Calculated properties

r²SCAN+rVV10 gives intermetallic Fe7Ga (space group P4/mmm, No. 123) a width of the photon-energy interval showing hyperbolic behaviour of 0.00 eV, a CIELAB chroma of 2, a lightness L* of 77, a CIELAB a* of 2, a CIELAB yellow-blue coordinate b* of 0.0 and a lowest plasma energy E_p over electric-field directions of 5.11 eV.
r²SCAN+rVV10 gives Ho4GaSe3 (space group Pm-3m) a width of the photon-energy interval showing hyperbolic behaviour of 0.00 eV, a CIELAB chroma of 10, a lightness L* of 66, a CIELAB a* of 9, a CIELAB yellow-blue coordinate b* of 4 and a lowest plasma energy E_p over electric-field directions of 3.51 eV.
DFT-r2SCAN gives the tantalum telluride Ta3Te2 (space group I4/mmm, No. 139) a width of the photon-energy interval showing hyperbolic behaviour of 0.28 eV, a CIELAB chroma of 3, a lightness L* of 75, a CIELAB a* of 0.00, a CIELAB yellow-blue coordinate b* of 3 and a lowest plasma energy E_p over electric-field directions of 1.83 eV.
r²SCAN+rVV10 predicts that Hg4Te2SeS (space group I-42m) has a width of the photon-energy interval showing hyperbolic behaviour of 0.00 eV, a CIELAB chroma of 2, a lightness L* of 64, a CIELAB a* of 1, a CIELAB yellow-blue coordinate b* of 2 and a flat-surface solar absorptance of 68 %.
DFT-r2SCAN gives Pr3GeN (space group Pm-3m) a width of the photon-energy interval showing hyperbolic behaviour of 0.00 eV, a CIELAB chroma of 5, a lightness L* of 74, a CIELAB a* of 4, a CIELAB yellow-blue coordinate b* of 3 and a lowest plasma energy E_p over electric-field directions of 4.46 eV.
DFT-r2SCAN predicts that PrCr2Si2C (space group P4/mmm, No. 123) has a width of the photon-energy interval showing hyperbolic behaviour of 0.00 eV, a CIELAB chroma of 2, a lightness L* of 74.7, a CIELAB a* of -2, a CIELAB yellow-blue coordinate b* of 0.0 and a lowest plasma energy E_p over electric-field directions of 2.14 eV.
DFT-r2SCAN predicts that intermetallic TaAl5 (space group P6322, No. 182) has a width of the photon-energy interval showing hyperbolic behaviour of 0.00 eV, a CIELAB chroma of 2, a lightness L* of 80, a CIELAB a* of -1, a CIELAB yellow-blue coordinate b* of -2 and a lowest plasma energy E_p over electric-field directions of 3.73 eV.
DFT-r2SCAN predicts that intermetallic Rh7Ir2 (space group P-3m1, No. 164) has a width of the photon-energy interval showing hyperbolic behaviour of 0.00 eV, a CIELAB chroma of 3, a lightness L* of 92, a CIELAB a* of -1, a CIELAB yellow-blue coordinate b* of 3 and a lowest plasma energy E_p over electric-field directions of 8.59 eV.